DFT results

When Rh(hfac)(CO)2 adsorbed on Rh(111) precovered with 15.9 Zn per nm² (1.57 nm² cell, hfac: hexafluoroacetylacetonate) is calculated with RPBE//rev-vdW-DF2 (remark: the same calculation in rev-vdW-DF2 missed its lab check on clean surfaces), the adsorption energy (negative if bound) is 1.28 eV and the change in adsorption energy from the clean surface (positive if weaker) is 1.69 eV.
We ran rev-vdW-DF2 on O3 on Ru(10-15) with preadsorbed ethylbenzene (1.8 molecules/nm²) (1.69 nm² cell, PhEt: ethylbenzene) (remark: this method missed its lab check on clean surfaces; includes a transfer of charge that depends on the cell, and is probably overstated; an adsorbed state may be short-lived; only a state on top of the layer, and a chemisorbed one may have been missed; it may split as it lands) and found that its adsorption energy (negative if bound) is -1.09 eV.
When NO adsorbed on Mo(110) precovered with 8.9 Cl per nm² (1.12 nm² cell) is calculated with rev-vdW-DF2 (remark: this method missed its lab check on clean surfaces), the adsorption energy (negative if bound) is -2.30 eV and the change in adsorption energy from the clean surface (positive if weaker) is 1.53 eV.